[r2SCAN+rVV10] Cl6 Cs2 Li1 Sb1 (space group Fm-3m): highest pure quadrupole resonance frequency of chlorine = 10.9 MHz
[r2SCAN] anhydrite (CaSO4) (space group Cmcm): single-crystal elastic constant C44 = 41.1 GPa, single-crystal elastic constant C55 = 10.1 GPa, single-crystal elastic constant C66 = 31.5 GPa
[r2SCAN] Ca8 Pt1 Sn2 (space group C2/m), Sn-119 Mossbauer data: δ(Sn) relative to CaSnO3 or SnO2 = 1.82 mm/s, quadrupolar splitting for Sn = -0.56 mm/s, electric field gradient (EFG) Vzz at tin nuclei = 5.93 ×10²¹ V/m², asymmetry parameter η of the Sn EFG tensor = 0.91
[r2SCAN] As3 Mg1 Rh6 Si1 (space group P-6m2): average Mg Bader charge = 1.65 e, average Rh Bader charge = -0.34 e, average Si Bader charge = 0.84 e, average As Bader charge = -0.15 e
[r2SCAN] Ba3 Fe3 N5 (space group P-1): mean Ba Bader volume = 25.2 Å³, mean Fe Bader volume = 11.1 Å³, mean N Bader volume = 15.5 Å³
[HSE06] Ca5 F1 Si3 (space group I4/mcm): calculated bandgap = 0.00 eV
[r2SCAN] RbYHgO3 (space group P21/m): hole effective mass at 5° from the normal to the ab plane = 2.3 m₀, hole effective mass along the b axis = 3.6 m₀, hole effective mass mh* at 5° from [100] = 10 m₀
[r2SCAN+U] Ca3 Ge3 Mo2 O12 (space group Ia-3d): average Ca Bader charge = 1.63 e, average Ge Bader charge = 2.43 e, average Mo Bader charge = 2.01 e, average O Bader charge = -1.35 e